Calculated properties

crystal, space group, method, remark, ΔE_mix vs. F-43m CuI and F-43m AgI [meV per atom]
CuAgI2, No. 115, PBEsol, doubtful: the cell and its end members may not have kept one structure, 8.936
Cu3AgI4, No. 215, GFN1-xTB (tight binding), -, -3.990